Calculated properties

At the rev-vdW-DF2 level, In substituting for Ir in D019 WIr3 [P63/mmc] (1 in 18) shows a density of states within about 0.4 eV of the Fermi level of 0.620 states/eV per atom.